| formula | method | result |
|---|---|---|
| tetragonal PbTiO3(100) with a SrF2(110) overlayer | r²SCAN+rVV10 with HSE06 band edges | VBO (SrF2 relative to PbTiO3) -3.26 eV; CBO (SrF2 relative to PbTiO3) 2.95 eV |
| RuSb2(010) with a WSe2(0001) overlayer | r²SCAN+rVV10 with HSE06 band edges | VBO (WSe2 relative to RuSb2) 0.16 eV; CBO (WSe2 relative to RuSb2) 1.06 eV |
| ZrSiO4(100) with an AlSb(110) overlayer | r²SCAN+rVV10 with HSE06 band edges | VBO (AlSb relative to ZrSiO4) 4.63 eV; CBO (AlSb relative to ZrSiO4) -0.30 eV |
| Ba3TiS5(001) with a LaN(100) overlayer | r²SCAN+rVV10 with HSE06 band edges | VBO (LaN relative to Ba3TiS5) 0.17 eV; CBO (LaN relative to Ba3TiS5) -1.40 eV |